We ran r²SCAN on HSE06 geometries on Si on Hf's site next to W on Hf's site in HfZrO4 in Pc (polar orthorhombic phase, Hf and Zr in alternate (001) planes, charge 0, spin 1, about C1 symmetry, nucleus: W with 7 O at 1.97 to 2.37 Å, part of the defect and with the most spin) (remark: transition-metal guests' couplings missed their lab check; the orbital term is left out, and may be large; the isotropic part lacks core polarization; in a test radical the isotropic part was over 25% off the all-electron value) and found that its dipolar hyperfine constant T(¹⁸³W) (A∥ = A_iso + 2T) is 9.05 MHz.

We ran r²SCAN on HSE06 geometries on the W_Hf–Mg_Hf pair in monoclinic HfO₂ (charge +1, spin 1/2, about C1 symmetry, nucleus: W with 7 O at 1.80 to 2.24 Å, part of the defect, 3.7 Å from the atom with the most spin) (remark: transition-metal guests' couplings missed their lab check; this charge is never the stable one; the isotropic part lacks core polarization; in a test radical the isotropic part was over 25% off the all-electron value) and found that its dipolar hyperfine constant T(¹⁸³W) (A∥ = A_iso + 2T) is 0.03 MHz.